Simulation summary

[PBEsol ΔSCF on r²SCAN+rVV10 geometries] pristine (0001) facet of β-phase Si3N4, surface Si atom (bonded to 3 N, and to N of the adsorbate; 0.3 Å below the adsorbate-free surface's top heavy atom; one of 3 alike) beside intact adsorbed Ti(NMe2)4, coverage 0.67 × 10¹⁴ cm⁻² (remark: its lab check passed, but had no case like this; the surface is metastable, as it has a lower form; at best metastable, as a reacted form is lower): Si 2p3/2 core-level binding energy (CLBE, from the surface's pre-adsorption vacuum level, aligned to one measured peak) = 106.70 eV, Si 2p3/2 relative binding energy (substrate line set to zero) = -0.03 eV
[HSE06 ΔSCF on r²SCAN+rVV10 geometries] 2×1-reconstructed Si(100) slab with both atoms of every dimer singly F-terminated, surface Si atom (bonded to F and 2 Si, and to C of the adsorbate; 1.3 Å below the adsorbate-free surface's top heavy atom) beside reacted hexafluoroacetylacetone (enol) (inserted into a surface Si-Si bond), coverage 0.85 × 10¹⁴ cm⁻² (remark: its lab check passed, but had no case like this; other products may be lower): Si 2p3/2 core-level binding energy (CLBE, from the surface's pre-adsorption vacuum level, aligned to one measured peak) = 107.28 eV, Si 2p3/2 relative binding energy (substrate line set to zero) = 1.56 eV
[r²SCAN ΔSCF on r²SCAN+rVV10 geometries] pristine (010) facet of Pnma NiSi (smallest lattice constant b), surface Si atom (bonded to 4 Ni and Si, and to Pt of the adsorbate; 0.1 Å below the adsorbate-free surface's top heavy atom) beside reacted Pt(MeCp)Me3 (split into C2H6Pt (on Ni and Si), C6H7 (on Ni and Si) and CH3 (on Si)), coverage 0.89 × 10¹⁴ cm⁻² (remark: its lab check passed, but had no case like this; the thin slab distorts; the surface is metastable, as it has a lower form; other products may be lower): binding energy of the Si 2p3/2 photoemission line (zero at the Fermi level, calibrated using one measured line) = 99.60 eV, Si 2p3/2 relative binding energy (substrate line set to zero) = 0.03 eV, ΔBE_initial(Si 2p3/2) vs. substrate peak = 0.11 eV, ΔBE_final(Si 2p3/2) vs. substrate peak = -0.08 eV